Calculated properties

K2Ni(SeO4)2·6H2O [P21/c] by r²SCAN+U => electron effective mass along the a axis 0.61 m_e, m<sub>e</sub>* (⊥ ab) 0.63 m_e, effective mass of electrons along the crystallographic b axis 0.65 m_e
MnF4 [P42/mnm] by r²SCAN+U+rVV10 => conduction-band effective mass along c 0.45 m_e